Simulation summary

amorphous In-Ga oxide (In:Ga = 1:2), O atom (bonded to 1 In and 2 Ga; 2.88 Å from the defect) at interstitial H (charge -1; as H on metal; nearest metals Ga at 1.8 Å, In at 2.1 Å, In at 2.4 Å, In at 3.3 Å and Ga at 3.5 Å) by DFT (r2SCAN) (remark: not checked against measurements; a learned potential made the glass; usually not the lowest form at this charge; includes a lasting rearrangement of the glass; without the cell's charged background, about 0.2 eV higher per unit of positive charge; with the core hole its sign may differ) → initial-state O 1s core-level binding energy shift relative to the O average in the defect-free film -0.39 eV, initial-state O 1s core-level binding energy shift relative to the same atom in the defect-free structure -0.16 eV
amorphous GaZnO_x (Ga/Zn = 5/1), O atom (bonded to 3 Ga; 3.70 Å from the defect) at interstitial H (charge +1; as a hydroxyl; nearest metals Ga at 2.5 Å, Ga at 2.6 Å, Ga at 2.6 Å, Ga at 2.7 Å and Ga at 3.3 Å) by DFT (r2SCAN) (remark: not checked against measurements; a learned potential made the glass; includes a lasting rearrangement of the glass; without the cell's charged background, about 0.2 eV higher per unit of positive charge; with the core hole its sign may differ) → initial-state O 1s core-level binding energy shift relative to the O average in the defect-free film -0.67 eV, initial-state O 1s core-level binding energy shift relative to the same atom in the defect-free structure -0.46 eV
amorphous InZnO_x (In/Zn = 2/1), O atom (bonded to 3 In and 1 Zn; 3.22 Å from the defect) at an O vacancy (charge +2; the missing O was bonded to 3 In; nearest metals In at 2.4 Å, In at 2.5 Å, Zn at 2.8 Å, In at 3.2 Å and In at 3.4 Å) by DFT (r2SCAN) (remark: not checked against measurements; a learned potential made the glass; without the cell's charged background, about 0.2 eV higher per unit of positive charge; with the core hole its sign may differ) → initial-state O 1s core-level binding energy shift relative to the O average in the defect-free film 0.17 eV, initial-state O 1s core-level binding energy shift relative to the same atom in the defect-free structure 0.18 eV
amorphous InGaO_x (In/Ga = 1/5), O atom (bonded to 1 In and 2 Ga; 3.69 Å from the defect) at an O vacancy holding two H (charge +2; as one H on metal and a hydroxyl; the missing O was bonded to 3 Ga; nearest metals Ga at 1.9 Å, Ga at 1.9 Å, Ga at 3.1 Å, Ga at 3.8 Å and Ga at 3.9 Å) by DFT (r2SCAN) (remark: not checked against measurements; a learned potential made the glass; without the cell's charged background, about 0.2 eV higher per unit of positive charge; with the core hole its sign may differ) → initial-state O 1s core-level binding energy shift relative to the O average in the defect-free film -0.01 eV, initial-state O 1s core-level binding energy shift relative to the same atom in the defect-free structure 0.17 eV
amorphous InZnO_x (In/Zn = 1/2), O atom (neighbours Zn at 1.86 Å (which has 4 O), In at 2.04 Å (6 O), In at 2.17 Å (5 O); 2.55 Å from the defect) at interstitial H (charge -1; as H on metal; nearest metals In at 1.9 Å, In at 2.0 Å, Zn at 2.8 Å, In at 2.9 Å and Zn at 3.1 Å) by DFT (r2SCAN) (remark: not checked against measurements; a learned potential made the glass; usually not the lowest form at this charge; without the cell's charged background, about 0.2 eV higher per unit of positive charge; with the core hole its sign may differ) → initial-state O 1s core-level binding energy shift relative to the O average in the defect-free film -0.54 eV, initial-state O 1s core-level binding energy shift relative to the same atom in the defect-free structure -0.87 eV
amorphous In-Ga-Zn oxide (In:Ga:Zn = 3:2:1), O atom (bonded to 1 In, 1 Ga and 1 Zn; 3.72 Å from the defect) at an O vacancy (charge +2; the missing O was bonded to 1 Ga and 3 Zn; nearest metals Zn at 2.4 Å, Zn at 2.5 Å, Zn at 2.6 Å, Ga at 2.7 Å and In at 3.1 Å) by DFT (r2SCAN) (remark: not checked against measurements; a learned potential made the glass; without the cell's charged background, about 0.2 eV higher per unit of positive charge; with the core hole its sign may differ) → initial-state O 1s core-level binding energy shift relative to the O average in the defect-free film 0.28 eV, initial-state O 1s core-level binding energy shift relative to the same atom in the defect-free structure 0.29 eV
amorphous In-Zn oxide (In:Zn = 1:1), O atom (bonded to 3 In and 1 Zn; 3.04 Å from the defect) at an O vacancy holding one H (charge +1; as H on metal; the missing O was bonded to 1 In and 3 Zn; nearest metals Zn at 2.0 Å, In at 2.2 Å, Zn at 2.3 Å, In at 3.0 Å and Zn at 3.1 Å) by DFT (r2SCAN) (remark: not checked against measurements; a learned potential made the glass; includes a lasting rearrangement of the glass; without the cell's charged background, about 0.2 eV higher per unit of positive charge; with the core hole its sign may differ) → initial-state O 1s core-level binding energy shift relative to the O average in the defect-free film 0.51 eV, initial-state O 1s core-level binding energy shift relative to the same atom in the defect-free structure 0.27 eV
amorphous Ga-Zn oxide (Ga:Zn = 1:1), O atom (bonded to 3 Ga; 2.73 Å from the defect) at interstitial H (charge -1; as H on metal; nearest metals Ga at 1.6 Å, Zn at 1.7 Å, Zn at 2.7 Å, Ga at 2.7 Å and Ga at 3.2 Å) by DFT (r2SCAN) (remark: not checked against measurements; a learned potential made the glass; usually not the lowest form at this charge; includes a lasting rearrangement of the glass; without the cell's charged background, about 0.2 eV higher per unit of positive charge; with the core hole its sign may differ) → initial-state O 1s core-level binding energy shift relative to the O average in the defect-free film 0.67 eV, initial-state O 1s core-level binding energy shift relative to the same atom in the defect-free structure -0.12 eV
amorphous InZnO_x (In/Zn = 1/5), O atom (bonded to 5 Zn; to 4 Zn without the defect; 2.70 Å from the defect) at an O vacancy (charge 0; the missing O was bonded to 4 Zn; nearest metals Zn at 1.6 Å, Zn at 1.8 Å, Zn at 1.8 Å, Zn at 2.2 Å and Zn at 2.7 Å) by DFT (r2SCAN) (remark: not checked against measurements; a learned potential made the glass; it may ionize in a larger cell; with the core hole its sign may differ) → initial-state O 1s core-level binding energy shift relative to the O average in the defect-free film 0.22 eV, initial-state O 1s core-level binding energy shift relative to the same atom in the defect-free structure 0.15 eV
amorphous GaZnO_x (Ga/Zn = 2/1), O atom (bonded to 1 Ga and 2 Zn; 3.18 Å from the defect) at an O vacancy holding one H (charge +1; as H on metal; the missing O was bonded to 2 Ga and 1 Zn; nearest metals Ga at 1.6 Å, Zn at 1.9 Å, Ga at 2.1 Å, Zn at 3.4 Å and Zn at 3.7 Å) by DFT (r2SCAN) (remark: not checked against measurements; a learned potential made the glass; without the cell's charged background, about 0.2 eV higher per unit of positive charge; with the core hole its sign may differ) → initial-state O 1s core-level binding energy shift relative to the O average in the defect-free film -0.32 eV, initial-state O 1s core-level binding energy shift relative to the same atom in the defect-free structure -0.18 eV
amorphous In-Zn oxide (In:Zn = 5:1), O atom (bonded to 4 In; 3.64 Å from the defect) at interstitial H (charge -1; as a hydroxyl; nearest metals Zn at 2.4 Å, In at 2.6 Å, In at 2.9 Å, In at 3.0 Å and In at 3.0 Å) by DFT (r2SCAN) (remark: not checked against measurements; a learned potential made the glass; the structure isn't a minimum in HSE06; it may ionize in a larger cell; metals trap two of the electrons, and in HSE06 such forms are almost never as stable as charge +1; includes a lasting rearrangement of the glass; without the cell's charged background, about 0.2 eV higher per unit of positive charge; with the core hole its sign may differ) → initial-state O 1s core-level binding energy shift relative to the O average in the defect-free film -0.04 eV, initial-state O 1s core-level binding energy shift relative to the same atom in the defect-free structure 0.16 eV
amorphous InGaO_x (In/Ga = 1/1), O atom (bonded to 2 In and 1 Ga; to 2 In and 2 Ga without the defect; 2.74 Å from the defect) at an O vacancy (charge +2; the missing O was bonded to 3 In and 1 Ga; nearest metals In at 2.3 Å, Ga at 2.4 Å, In at 2.6 Å, In at 2.8 Å and In at 3.8 Å) by DFT (r2SCAN) (remark: not checked against measurements; a learned potential made the glass; without the cell's charged background, about 0.2 eV higher per unit of positive charge; with the core hole its sign may differ) → initial-state O 1s core-level binding energy shift relative to the O average in the defect-free film 0.32 eV, initial-state O 1s core-level binding energy shift relative to the same atom in the defect-free structure 0.18 eV
amorphous In-Ga-Zn-O (In:Ga:Zn = 3:1:1), O atom (bonded to 2 In, 1 Ga and 1 Zn; 3.09 Å from the defect) at interstitial H (charge -1; as a hydroxyl; nearest metals Zn at 2.6 Å, In at 2.9 Å, In at 2.9 Å, Ga at 3.0 Å and In at 3.1 Å) by DFT (r2SCAN) (remark: not checked against measurements; a learned potential made the glass; it may ionize in a larger cell; metals trap two of the electrons, and in HSE06 such forms are almost never as stable as charge +1; without the cell's charged background, about 0.2 eV higher per unit of positive charge; with the core hole its sign may differ) → initial-state O 1s core-level binding energy shift relative to the O average in the defect-free film -0.08 eV, initial-state O 1s core-level binding energy shift relative to the same atom in the defect-free structure -0.41 eV
amorphous In-Ga-Zn-O (In:Ga:Zn = 1:4:1), O atom (bonded to 3 Ga; to 1 In and 2 Ga without the defect; 1.63 Å from the defect) at an O vacancy (charge +2; the missing O was bonded to 3 Ga; nearest metals Ga at 1.7 Å, Ga at 2.3 Å, Ga at 2.3 Å, Ga at 3.4 Å and Ga at 3.6 Å) by DFT (r2SCAN) (remark: not checked against measurements; a learned potential made the glass; without the cell's charged background, about 0.2 eV higher per unit of positive charge; with the core hole its sign may differ) → initial-state O 1s core-level binding energy shift relative to the O average in the defect-free film 0.44 eV, initial-state O 1s core-level binding energy shift relative to the same atom in the defect-free structure 0.54 eV
amorphous Ga2O3, O atom (bonded to 3 Ga; 2.84 Å from the defect) at an O vacancy holding one H (charge +1; as H on metal; the missing O was bonded to 3 Ga; nearest metals Ga at 1.8 Å, Ga at 2.2 Å, Ga at 2.3 Å, Ga at 3.1 Å and Ga at 3.6 Å) by DFT (r2SCAN) (remark: not checked against measurements; a learned potential made the glass; without the cell's charged background, about 0.2 eV higher per unit of positive charge; with the core hole its sign may differ) → initial-state O 1s core-level binding energy shift relative to the O average in the defect-free film 0.83 eV, initial-state O 1s core-level binding energy shift relative to the same atom in the defect-free structure 0.18 eV